Calculated properties

Crystal & Symmetry & Case & Method & Volume per atom [Å³ per atom] \\
\hline
monoclinic ordered Sn$_{0.5}$Ge$_{0.5}$Te & Pm & - & rVV10 & 31.7 \\
YSc2InN4 & I-4m2 & - & PET-OMAD-S+D3(BJ) (machine-learned potential) & 12.0 \\
Al2Ga2P3As & Pm & -1.6% uniaxial strain along [100] & DFT (LDA) & 20.4 \\
hexagonal WReS$_{2}$Se$_{2}$ & P$\bar{6}$m2 & (0001) plane strained biaxially by +0.75% & r2SCAN+D3(BJ) & 19.0 \\
monoclinic ordered Na$_{0.5}$Li$_{0.5}$C & C2/c & (001) plane strained biaxially by -0.75% & DFT-PBE & 14.9 \\
InGaPSb & Pmm2 & +1.2% biaxial strain in the (100) plane & DFT-PBE & 28.6 \\
tetragonal Hf$_{2}$Ta$_{5}$C$_{7}$ (hafnium tantalum carbide) & I4/mmm & +1% strain applied along the [110] axis & SevenNet-0 (machine-learned potential) & 11.6 \\
orthorhombic InGaAsSb & Pmm2 & (010) plane strained biaxially by -0.75% & DFT (LDA) & 27.4 \\